Calculated properties

gas-phase dissociation GaMe3(NH3) → GaMe3 + NH3
functional: ωB97M-V//ωB97X-D3(BJ)
remark: not checked against measurements
BDE(0 K): 0.65 eV

gas-phase dissociation OtBu → Me2CO + CH3, parent molecule: tert-butoxyl radical
functional: CCSD(T)//ωB97X-D3(BJ)
remark: not checked against measurements
BDE(0 K): 0.07 eV

gas-phase dissociation VMe3 → VMe2 + CH3
functional: B2GP-PLYP-D3(BJ)//ωB97X-D3(BJ)
remark: not checked against measurements
BDE(0 K): 2.22 eV

Pt–H bond in gas-phase PtH
functional: r2SCAN-D4//ωB97X-D3(BJ)
remark: not checked against measurements; a ground state's spin is unsure
BDE(0 K): 3.53 eV

the gas-phase dissociation iPrOH → iPr + OH, parent molecule: isopropanol
functional: PBE0-D3(BJ)//ωB97X-D3(BJ)
remark: not checked against measurements
BDE(0 K): 3.85 eV

vapor-phase Fe(CO)2(NO) splitting into neutral Fe(CO)2 and NO fragments
functional: ωB97M-V//ωB97X-D3(BJ)
remark: not checked against measurements; the double hybrid and the other functionals disagree; spin-contaminated
BDE(0 K): 1.93 eV

gas-phase bond fission of SnH3F yielding SnH3 + F
functional: CCSD(T)//ωB97X-D3(BJ)
remark: not checked against measurements
BDE(0 K): 5.05 eV

gas-phase dissociation SiF2(NEtMe) → SiF(NEtMe) + F
functional: PBE0-D3(BJ)//ωB97X-D3(BJ)
remark: not checked against measurements
BDE(0 K): 4.48 eV

vapor-phase Te(NCO)2 splitting into neutral Te(NCO) and NCO fragments
functional: PBE0-D3(BJ)//ωB97X-D3(BJ)
remark: not checked against measurements
BDE(0 K): 2.49 eV

gas-phase bond fission of TeF4 yielding TeF3 + F
functional: B2GP-PLYP-D3(BJ)//ωB97X-D3(BJ)
remark: not checked against measurements
BDE(0 K): 4.30 eV

gas-phase bond fission of BH2(CO) yielding BH(CO) + H
functional: ωB97M-V//ωB97X-D3(BJ)
remark: not checked against measurements
BDE(0 K): 3.81 eV

gas-phase dissociation SiMe2(NCO) → SiMe(NCO) + CH3
functional: PBE0-D3(BJ)//ωB97X-D3(BJ)
remark: not checked against measurements
BDE(0 K): 2.56 eV